| Crystal | Space group | Case | Functional | Remark | Result |
|---|---|---|---|---|---|
| Mo adatom on a free-standing 1T-HfSe2 monolayer with a nearest-neighbour Se divacancy across the layer, one vacancy in the top and one in the bottom face | - | - | rev-vdW-DF2 on r2SCAN+rVV10 geometries | not checked against measurements; may not be converged; the empty opening is metastable | out-of-plane migration barrier through the layer from the landing site 1.06 eV |
| HCOOH* → COOH* + H* on Mo(110) precovered with 6.2 O/nm² | - | surface cell area 1.12 nm² | optB88-vdW//rev-vdW-DF2 | the same calculation in rev-vdW-DF2 missed its lab check on clean surfaces' barriers; the barrier may be too high, as the path starts above the reactants' lowest state; the layer rearranges into a higher form than its reference, and a lower one may exist; any barrier to entering the layer is left out | ETS − E(gas-phase reactant) -0.75 eV |
| monoclinic HfO2 | P21/c | As on O's site, on the O site with 4 Hf neighbours at a mean 2.20 Å, net spin 1 μB at charge +4 and 0 μB at charge +3 | HISS | it has rearranged away from the named sites; one charge is never the lowest (negative U); an unsure charge correction; such values missed their lab check | Franck–Condon shift dFC in charge state +4, from the geometry of charge state +3 0.97 eV; SHR in charge state +4, from the geometry of charge state +3 26; ħΩ (charge +4, +4/+3 configuration coordinate) 30 meV; Franck–Condon shift dFC in charge state +3, from the geometry of charge state +4 1.00 eV; SHR in charge state +3, from the geometry of charge state +4 27; ħΩ (charge +3, +4/+3 configuration coordinate) 30 meV |
| reaction Co(Cp)* → Co* + (Cp)* on Si-terminated CoSi2(111) precovered with 16.1 Si per nm² | - | surface cell area 1.12 nm² | rev-vdW-DF2 | this method missed its lab check on clean surfaces' barriers | activation energy (Ea) relative to the adsorbed reactant state 1.68 eV; reverse barrier height, Eb,rev, from products at infinite separation on the surface 0.59 eV; ΔETS relative to the clean surface (gas-phase reference for both) 0.64 eV |